* MoSTe [P-3m1], +3% biaxial strain in the (0001) plane: PET-OMAD-S+D3(BJ) (machine-learned potential) E(ε) − E(0) 22.10 meV atom⁻¹, mean in-plane stress σ∥ (positive = tensile) 6.057 GPa
* niobium manganese silver carbide (NbMn3Ag2C) [Fd-3m]: GGA-PBE net magnetic moment μ 1.18 Bohr magnetons per atom
* GeBiSbTe4, two-dimensional crystal, +1% biaxial strain in its plane: HSE06 hybrid DFT (remark: doubtful) IP 5.02 eV
* Ba2TiSnO6 [Fm-3m]: GGA-PBE atomic volume 14.1 Å³ per atom